optB88-vdW//r2SCAN+rVV10 run on amorphous Si3N4 surface with 4.3 NH2 nm⁻² and 4.3 NH nm⁻², reaction RuO4 → RuO4* (in which the surface's Si-N bond parts) at a full inhibitor layer of methanesulfonic acid (bound by MeSO3H + NH2* → CH3SO3* + NH3; 3.4 per nm²), less one molecule per cell,, 1.16 nm² cell (remark: not checked against measurements; a structure isn't fully relaxed; from a constrained structure, not a true saddle; its edge-sharing tetrahedra may be unusually reactive; one patch of a glass that a learned potential made; the slab has a lower form) finished: ETS relative to the separated reactants = 2.82 eV, reaction barrier from the adsorbed state = 3.61 eV, change in transition-state energy due to the inhibitor (inhibited − uninhibited, most favorable site on each) = 2.63 eV
rev-vdW-DF2//r2SCAN+rVV10 run on amorphous HfO2 film surface with an areal OH density of 6.7/nm², reaction O-[C3H9Si]* + HfCpCl3 → O-Hf(C5H5)Cl2* + [C3H9Si]Cl (HfCpCl3 = trichloro(cyclopentadienyl)hafnium) at a full inhibitor layer of (dimethylamino)trimethylsilane (bound by SiMe3(NMe2) + H* → SiC3H9* + C2H7N; 2.5 per nm²), 1.19 nm² cell (remark: not checked against measurements; from a constrained structure, not a true saddle; one patch of a glass that a learned potential made; the products lie above the transition state) finished: ETS relative to the separated reactants = 0.26 eV
rev-vdW-DF2//r2SCAN+rVV10 run on amorphous SiO2 film surface with an areal OH density of 4.1/nm², reaction Mo(CO)6 → Mo(CO)5* + CO at a full inhibitor layer of butylphosphonic acid (bound by BuPO3H2 + OH* → PC4H10O3* + H2O; 3.4 per nm²), less one molecule per cell,, 1.45 nm² cell (remark: not checked against measurements; from a constrained structure, not a true saddle; one patch of a glass that a learned potential made; the slab has a lower form) finished: ETS relative to the separated reactants = 1.75 eV, reaction barrier from the adsorbed state = 2.52 eV, change in transition-state energy due to the inhibitor (inhibited − uninhibited, most favorable site on each) = 1.23 eV
optB88-vdW//r2SCAN+rVV10 run on amorphous Al2O3 film surface with an areal OH density of 7.2/nm², reaction [C11H19O2]* + Mo(CO)6 → [C11H19O2]Mo(CO)5* + CO at a full inhibitor layer of 2,2,6,6-tetramethyl-3,5-heptanedione (enol) (bound by Hthd + OH* → C11H19O2* + H2O; 1.8 per nm²), less one molecule per cell,, 1.11 nm² cell (remark: not checked against measurements; one patch of a glass that a learned potential made; the slab has a lower form) finished: ETS relative to the separated reactants = 0.94 eV, reaction barrier from the adsorbed state = 1.83 eV, energy change of reaction from isolated reactants to adsorbed products = 0.36 eV, ΔE, separated reactants → separated products = 0.63 eV
RPBE//r2SCAN+rVV10 run on clean W(110) surface, reaction Ta(NMe2)5 → Ta(NMe2)4* + NMe2* (Ta(NMe2)5 = pentakis(dimethylamido)tantalum), 1.13 nm² cell (remark: r2SCAN+rVV10 missed its lab check on barriers) finished: ETS relative to the separated reactants = 1.65 eV
rev-vdW-DF2//r2SCAN+rVV10 run on bare Ru(0001), reaction HfCl4 → HfCl3* + Cl* at a full inhibitor layer of N,N-dimethylaniline (bound by PhNMe2 → C8H10N* + ½ H2; 1.9 per nm²), 1.57 nm² cell (remark: not checked against measurements; the inhibitors move aside, over an unknown barrier; the top may be a constrained point on the way into the layer) finished: ETS relative to the separated reactants = 1.03 eV, change in transition-state energy due to the inhibitor (inhibited − uninhibited, most favorable site on each) = 3.36 eV